DFT results

Compound	Space group	Method	Result	observed
TlTe2	I4/mmm	r2SCAN+rVV10	formation enthalpy -0.12 eV per atom	-
YPd2Si2	I4/mmm	r2SCAN	average volume per atom 17.0 Å^3/atom	-
CaZnAsH	P3m1	r2SCAN	net magnetic moment μ 0.00 μ_B/atom	-
trigonal Ca2YN2 (calcium yttrium nitride)	P-3m1	PBEsol, harmonic	PBEsol frequency of the lowest zone-center optical mode (imaginary given as negative) 127 1/cm; PBEsol maximum zone-center phonon frequency without the nonanalytic term 533 1/cm; lowest phonon frequency at cell-doubling q-points (PBEsol, negative if imaginary) 14 1/cm; GGA-PBEsol frequency of the leading phonon instability (negative, 0 if absent) 0 1/cm; PBEsol highest phonon frequency ω_max 533 1/cm; average phonon frequency (PBEsol) 263 1/cm	-
hexagonal Zr5C3S	P6_3mc	r2SCAN	electrical resistivity at 300 K 38.8 micro-ohm cm	-
rhombohedral tribarium tungstate (Ba3WO6)	R-3	G0W0 from r2SCAN (with r2SCAN's spin-orbit coupling added)	calculated lowest direct energy gap at the G0W0 level including spin–orbit interaction 4.81 eV; lowest direct bandgap relative to the fundamental bandgap (one-shot GW with spin-orbit interaction) 0.20 eV	-
hexagonal RaBa2Cl6 (radium barium chloride)	P-62m	r2SCAN+rVV10	formation enthalpy -3.00 eV per atom	-
tetragonal CaNi2P2 (calcium nickel phosphide)	I4/mmm	r2SCAN	electrical resistivity of a square nanowire 8 nm wide at 300 K (r2SCAN) 20.4 micro-ohm cm; electron–phonon resistivity ρ_e-ph at 300 K times mass density 72.9 μΩ cm g/cm³	-
rhombohedral calcium carbonate (CaCO3)	R3m	r2SCAN	formation enthalpy -2.38 eV per atom	CaCO3 (calcite, R-3c): formation enthalpy = -1206.9 kJ/mol
rhombohedral RbClF2	R-3m	r2SCAN+rVV10	D_calc 3.58 g/cm^3; energy relative to the most stable decomposition products -63 meV atom⁻¹; cohesive energy 2.88 eV per atom	-
monoclinic Li2ZnAl2O5 (lithium zinc aluminum oxide)	P2_1	r2SCAN	average volume per atom 10.4 Å^3/atom	-
tetragonal barium hydride iodide (BaHI)	P4/nmm	HSE06	calculated smallest valence-to-conduction band separation at the same k-point 3.58 eV	-
orthorhombic indium selenoiodide (InSeI)	Pnma	a calculation of effective masses (r2SCAN on HSE06+D3's structure, without spin-orbit coupling)	average hole effective mass 0.85 m_0; m*_DOS,e 0.23 m_0; minimum directional electron effective mass 0.22 m_0; heaviest principal electron mass 0.26 m_0; vertical energy gap from the conduction band edge to the next band up 0.77 eV; valence-band DOS effective mass 1.68 m_0	-
rhombohedral intermetallic Mo2Ag5Zn13	R-3m	r2SCAN	calculated E_g 0.00 eV	-
tetragonal ZrSiO	P4/nmm	r2SCAN, from the optical spectrum	Drude plasma frequency 4.37 eV	-
trigonal Li2SnTe2 (lithium tin telluride)	P-3m1	r2SCAN+rVV10	D_calc 4.85 g/cm^3; energy relative to the most stable decomposition products 31 meV atom⁻¹; cohesive energy 3.13 eV per atom	-